monoclinic gallium(III) oxide, oxygen vacancy defect, charge +1, spin 1/2, on the O site with 3 Ga at a mean 1.91 Å, about Cs symmetry, nucleus: Ga with 5 O at 1.90 to 2.03 Å, 3.49 Å from the atom with the most spin, mean of 2 alike by r2SCAN on HSE06 geometries (remark: this charge is never the stable one; the isotropic part lacks core polarization; in a test radical the isotropic part was over 25% off the all-electron value) → A_iso(⁶⁹Ga) 103 MHz, axial hyperfine coupling constant b of ⁶⁹Ga (with A∥ = a + 2b) 7.08 MHz
surface reaction CH3NC(CH3)(O)NCH3(ads) → Me-amd(ads) + O(ads) on Ru(10-15), Me-amd: N,N'-dimethylacetamidinate by harmonic transition-state theory on rev-vdW-DF2 (remark: this method missed its lab check on barriers) → log₁₀ of the forward rate constant kf (s⁻¹) at 200 °C 8.5, log₁₀ of the forward rate constant kf (s⁻¹) at 300 °C 9.4, log₁₀ of the forward rate constant kf (s⁻¹) at 400 °C 10.1, log10 of the reverse rate constant in s⁻¹ at 300 °C, per site at unit coverages -4.9
absorbed moisture (a single H2O, molecular or as two -OH groups) in amorphous indium-gallium-zinc oxide with a metal atom ratio of 10:1:1, at a site beside a void where it rests at charge 0 as two hydroxyls, with O bonded to In at 2.15 Å, In at 2.17 Å, and O bonded to In at 2.22 Å, In at 2.23 Å, In at 2.25 Å, Fermi level at the conduction band minimum, against water vapour by HSE06 (remark: a learned potential made the glass; not checked against measurements, and a related check on crystals missed; without dispersion; one site in one model) → E^f (q = 0) -1.44 eV
adsorbate-free W(110) surface, ordered monolayer of the phosphonic acid C6H7O3P (R-PO(OH)2 → RPO3* + H2, R = phenyl), 3.54 × 10¹⁴ molecules/cm², 1 per cell by BEEF-vdW on rev-vdW-DF2 geometries (remark: this kind of calculation missed its lab check; such changes were mostly too negative) → work function change upon coating -1.69 eV
N on O's site in amorphous In-Zn oxide (In:Zn = 1:2), at an O site originally bonded to In at 2.11 Å, In at 2.13 Å, In at 2.26 Å, In at 2.32 Å by r2SCAN (remark: a learned potential made the glass; not checked against measurements, and a related check on crystals missed; a single hole may be bound too weakly; one site in one model; includes a lasting rearrangement of the glass) → correlation energy U including structural relaxation -0.63 eV
amorphous InGaZnO_x (In/Ga/Zn molar ratio 1/2/1), O atom (neighbours Ga at 1.88 Å (which has 4 O), Ga at 1.94 Å (4 O), In at 2.16 Å (5 O), Zn at 2.29 Å (4 O); 2.33 Å from the defect) at an O vacancy (charge +2; the missing O was bonded to 2 Ga and 1 Zn; nearest metals Zn at 2.2 Å, Ga at 2.3 Å, Ga at 2.3 Å, Ga at 3.0 Å and Ga at 3.2 Å), convolved with a 1 eV broadening function, energies calibrated on the observed peak of ZnO by r2SCAN with half a core hole (remark: not checked against measurements; a learned potential made the glass) → oxygen K-edge photoabsorption cross section at peak 1 of 2 1.45 Mb, σ_peak (O K-edge, 2nd of 2 peaks) 1.32 Mb
a 3-atom Cu cluster on monolayer 1T-PtSe2, unreacted with the surface by r2SCAN+rVV10 (remark: this method missed its lab check; rests on an intact structure that is metastable against reacting with the surface) → energy of the heaped or upright form less the flat-lying form -0.07 eV
amorphous SiO2 with 4.1 OH per nm², reaction [CH3O3S]* + HfCp(NMe2)3 → NMe2* + [CH3O3S]Hf(C5H5)(NMe2)2 (HfCp(NMe2)3 = (cyclopentadienyl)tris(dimethylamido)hafnium) at a full inhibitor layer of methanesulfonic acid (bound by MeSO3H + OH* → CH3SO3* + H2O; 3.4 per nm²), less one molecule per cell,, 1.45 nm² cell by r2SCAN+rVV10 (remark: one patch of a glass that a learned potential made; the slab has a lower form) → reacting Hf-O distance at the transition state 2.79 Å, reacting N-Si distance at the transition state 1.84 Å, reacting Hf-N distance at the transition state 2.55 Å, reacting O-Si distance at the transition state 2.30 Å
association complex formed by WF6 and AlH3 in the gas phase before they exchange ligands to yield WHF5 and AlH2F, S = 0 by r2SCAN-D4//ωB97X-D3(BJ) (remark: not checked against measurements) → 298 K enthalpy referenced to the isolated reactants -21.5 kJ mol⁻¹
the aqueous equilibrium [Fe(OH)(H2O)5]⁺ ⇌ [Fe(OH)2(H2O)4] + H⁺ by ωB97M-V/SMD//B3LYP-D4 with 12 explicit outer waters (remark: this method missed its lab check; the method's mean absolute error on like measurements is 1.6 log units) → −log Ka at 25 °C 10.0, ΔrG⦵(25 °C) 57.2 kJ mol⁻¹
wurtzite aluminum nitride, cobalt at an interstitial site, ground-state configuration along the migration path by HSE06 (remark: the supercell may bias an open shell's anisotropy; not checked against measurements) → lowest principal value of the defect elastic dipole, q = +1, Fermi energy at the valence-band maximum (expansion positive) 9.8 eV, P2 (principal elastic dipole components ordered P1 ≤ P2 ≤ P3, positive = expansive), q = +1, EF = E_VBM 9.8 eV, highest elastic dipole principal value for the defect with charge +1, Fermi level at the top of the valence band (expansion positive) 12.6 eV
Nb2SnC MAX phase in P63/mmc by TASK (remark: not checked against measurements) → spin-summed Fermi surface area 26.5 Å⁻², ⟨vF⟩ 7.61 ×10⁵ m/s, electronic density of states at the Fermi energy, N(EF) 0.379 states/(eV atom)
Al3Os2 in #139, aluminum interstitial, two Al atoms sharing one Al site, pair axis roughly ∥ ⟨010⟩ by r2SCAN + dilute-defect thermodynamics (remark: not checked against measurements; uses lower magnetic states in which it wasn't relaxed) → apparent defect formation energy at 300 °C, stoichiometric composition 5.25 eV, Arrhenius formation energy at 300 °C in Al-rich material (0.2 at.% excess Al) 4.72 eV, Arrhenius formation energy at 300 °C in Os-rich material (0.2 at.% excess Os) 5.79 eV
an adlayer of atomic N on Al-terminated RuAl(100), 1.07 nm² cell by rev-vdW-DF2 → work function for an areal density of 0.9 adsorbates per nm² 3.62 eV, average Bader charge per adsorbate at a coverage of 0.9 nm⁻² -2.19 e, work function for an areal density of 11.2 adsorbates per nm² 4.31 eV, average Bader charge per adsorbate at a coverage of 11.2 nm⁻² -2.01 e
oxygen–ruthenium neutral-atom pair in isolation, lowest-energy state found, separate α and β spatial orbitals by scalar-relativistic r2SCAN → difference between the numbers of majority- and minority-spin electrons at 0.15 Å 2, difference between the numbers of majority- and minority-spin electrons at 0.2 Å 2, difference between the numbers of majority- and minority-spin electrons at 0.25 Å 2, difference between the numbers of majority- and minority-spin electrons at 0.3 Å 2, difference between the numbers of majority- and minority-spin electrons at 0.35 Å 2, difference between the numbers of majority- and minority-spin electrons at 0.4 Å 2
amorphous HfO2 with 6.7 OH/nm², reaction [C4H10O3P]H* + HfCl4 → [C4H10O3P]HfCl3* + HCl at a full inhibitor layer of butylphosphonic acid (bound by BuPO3H2 + OH* → PC4H10O3* + H2O; 3.3 per nm²), 1.19 nm² surface unit cell by ωB97M-V//r2SCAN+rVV10 (remark: not checked against measurements; an unconfirmed saddle; one patch of a glass that a learned potential made) → transition-state energy relative to the separated reactants -0.94 eV, activation barrier from the adsorbed state 0.63 eV
bare Pd(111) following hydrogen adsorption, 5.1 × 10¹⁴ cm⁻² H added, reaction H(g) → H(surface), surface unit cell of 0.79 nm² by RPBE//r2SCAN+rVV10 (remark: r2SCAN+rVV10 missed its lab check; its electronic state is in doubt; r2SCAN+rVV10's magnetism here may be an artefact) → mean ΔE_rxn from zero up to this coverage -2.66 eV
amorphous InGaZnO_x (In/Ga/Zn molar ratio 1/1/4), O atom (neighbours Zn at 1.89 Å (which has 4 O), Zn at 1.92 Å (4 O), Zn at 1.94 Å (4 O); 2.44 Å from the defect) at interstitial H (charge -1; as H on metal; nearest metals Zn at 1.7 Å, Zn at 1.8 Å, Zn at 2.4 Å, Zn at 2.6 Å and Zn at 2.6 Å) by r2SCAN (remark: not checked against measurements; a learned potential made the glass; usually not the lowest form at this charge; without the cell's charged background, about 0.2 eV higher per unit of positive charge; with the core hole its sign may differ) → initial-state chemical shift of the O 1s binding energy from its mean in the defect-free film -0.59 eV, O 1s binding energy shift in the initial-state approximation, relative to the same atom without the defect -0.70 eV
P21/c monoclinic phase of Hf0.5Zr0.5O2 with La dopants on 12.5% of cation sites and Ta co-dopants on 12.5%, zero external stress, random alloy modelled by one Hf12Zr12La4Ta4O64 SQS by r2SCAN+rVV10 (remark: not checked against measurements) → Hill-averaged bulk modulus 137 GPa, Hill shear modulus, GH 84 GPa
Si(OEt)4 adsorbed on fluorinated monoclinic ZrO2(-111), with 18.0 F per nm², not dissociated, surface concentration 0.75E14 cm-2 by rev-vdW-DF2//r2SCAN+rVV10 (remark: not checked against measurements; the surface is metastable, as it has a lower form; a bond of the surface opens) → adsorption energy (negative if bound) -1.77 eV
the reaction MoO2I* → MoO2* + I* on Si-terminated Mo3Si(110) by harmonic transition-state theory on r2SCAN+rVV10//rev-vdW-DF2 (remark: the same calculation in rev-vdW-DF2 missed its lab check on barriers; the saddle is mainly another motion than the bond's breaking) → log₁₀ of the forward rate constant kf (s⁻¹) at 200 °C 7.8, log₁₀ of the forward rate constant kf (s⁻¹) at 300 °C 8.7, log₁₀ of the forward rate constant kf (s⁻¹) at 400 °C 9.4, log10 of the reverse rate constant in s⁻¹ at 300 °C, per site at unit coverages 9.0
4H-silicon carbide in #186, chromium substituting for carbon, polytype 4H, k site, q = +1, 3 unpaired e⁻, off-site Cr_i-V_C-like configuration, carrier scattering excluded, N_def = 1E20/cm³, directional avg. by r2SCAN + T-matrix and Boltzmann transport (remark: this method missed its lab check on dopants that give free carriers; leaves out scattering by the defect's spin or reorientation) → phonon thermal conductivity at 300 K with the defect's mass mismatch but unchanged force constants 248 W m⁻¹ K⁻¹
Si(001)-2×1 with H background coverage around the reaction site and one Ga atom just beneath that site, reaction Si2H6(g) → SiH3* + SiH3* (dissociative adsorption) at the two atoms of one dimer (bare Si and bare Si), surface cell area 2.36 nm² by rev-vdW-DF2//r2SCAN+rVV10 (remark: r2SCAN+rVV10 missed its lab check on barriers) → activation energy from the adsorbed state 0.48 eV, transition-state energy relative to the separated reactants 0.05 eV, reverse activation energy 1.95 eV, ΔE‡_overall, largest rise from any state to a subsequent one 0.48 eV
gaseous CFCl2I, name: dichlorofluoroiodomethane by ωB97M-V without VV10//ωB97X-D3(BJ) → magnitude of the dipole moment 0.74 D